Simulation summary

Task: estimate the r2SCAN+rVV10 result for an isolated Ge adatom on F-covered Si(111) (F bound 1:1 to the top-layer Si atoms) (remark: a lower site may have been missed; the adatom is metastable, as it's lower once it enters or rearranges the surface; an idealized termination).
Answer: nearest-neighbour distance to F at the preferred adsorption site 2.36 Å, adsorption height at the most stable site, measured from the clean surface's topmost atom 0.65 Å and abs(m$_{s}$) of the adatom from Hirshfeld partitioning, lowest-energy adsorption site 1.15 μ_B